Computed values

| crystal | space group | method | remark | result | experimental value |
|---|---|---|---|---|---|
| LiV4O8 | Pm | r²SCAN+U | - | enthalpy of formation -2.45 eV atom⁻¹ | - |
| Pd2(OH)F3 | P2_1, #4 | DFT-r2SCAN | - | largest altermagnetic band splitting 0.23 eV; average altermagnetic spin splitting 0.023 eV; energy gain of the most stable altermagnetic configuration over the lowest non-altermagnetic one 16.9 meV per magnetic atom | - |
| D019 Ti3Ga | P6_3/mmc, #194 | DFT-PBE | - | volumetric mass density 5.41 g cm⁻³; decomposition energy (negative if stable) -19 meV atom⁻¹; cohesion energy 4.94 eV atom⁻¹; electronic density of states at the Fermi level N(E_F) 0.70 per eV per atom | - |
| MgMnGa | Imma, #74 | DFT-r2SCAN | - | volume 16.8 Å³ per atom | - |
| ScNbO4 | I-4m2, #119 | DFT-r2SCAN | - | volume 13.2 Å³ per atom | - |
| SrCaCoN2 | C2/m | DFT-r2SCAN | - | enthalpy of formation -0.71 eV atom⁻¹ | - |
| LiIrSn2 | Fm-3m, #225 | DFT-PBE | - | magnetic moment per atom 0.00 μB/atom | - |
| NaCaC9 | P-3m1 | r²SCAN+rVV10 | - | magnetic moment per atom 0.00 μB/atom | - |
| γ-CHBr3 | - | DFT-HSE06 | - | calculated band gap E_g 4.83 eV | - |
| layered perovskite Rb2MgF4 | - | DFT-HSE06 | - | volume 16.6 Å³ per atom | - |
| elpasolite Cs2NaGdCl6 | - | DFT-HSE06 | - | calculated direct band gap 6.32 eV | - |
| rock-salt TlI | - | DFT-r2SCAN | - | volumetric mass density 6.27 g cm⁻³ | TlI (Cmcm): density 7.1 g/cm³ (298 K) |
| matteuccite (NaHSO4·H2O) | - | DD-r²SCANH | - | calculated band gap E_g 10.61 eV | - |
| Fe2OBr4 | P-1, #2 | r²SCAN+U+rVV10 | - | magnetic moment per atom 0.00 μB/atom | - |
| SmPd2Ge | Pnma, #62 | DFT-r2SCAN | 4f moments left out | magnetic moment per atom 0.00 μB/atom | - |
| K4EuSi2Te6 | R3 | DFT-PBE | - | volume 37.8 Å³ per atom | - |
| LiCaC2N | R3m, #160 | r²SCAN+rVV10 | - | calculated direct band gap 2.82 eV | - |
| NiAs-type RhBi | P6_3/mmc, #194 | DFT-r2SCAN | - | volumetric mass density 12.30 g cm⁻³; decomposition energy (negative if stable) -23 meV atom⁻¹; cohesion energy 4.03 eV atom⁻¹; electronic density of states at the Fermi level N(E_F) 0.60 per eV per atom | density 12.65 g/cm³ (pycnometric) |
| Be2AlF7 | P-4m2, #115 | DFT-HSE06 | - | calculated band gap E_g 10.48 eV | - |
| CsAgCl2 | R-3m, #166 | DFT-r2SCAN | - | calculated direct band gap 3.91 eV | - |
| Ca2H3Br | R-3m, #166 | DFT-HSE06 | - | calculated direct band gap 1.83 eV | - |
| KMo2O6 | P4/mmm, #123 | DFT-r2SCAN | - | volume 12.7 Å³ per atom | - |
| Cr3VO6 | P-1, #2 | r²SCAN+U | - | magnetic moment per atom 0.00 μB/atom | - |
| Be10Mn3O16 | P2/m, #10 | r²SCAN+U | - | shear modulus G 149 GPa; Young modulus 365 GPa | - |